| Crystal | Space group | System | Functional | Surface formation energy [J/m^2] |
|---|---|---|---|---|
| Nd5CSe4 | C2/m | (010) surface | r2SCAN | 0.79 |
| iron monoaluminide | P2_1/m | (100) slab | r2SCAN | 1.93 |
| NaGa3O5 | C2/m | (20-1) surface | r2SCAN | 0.81 |
| MgWN2 | P2_1/m | (111) slab | r2SCAN | 1.33 |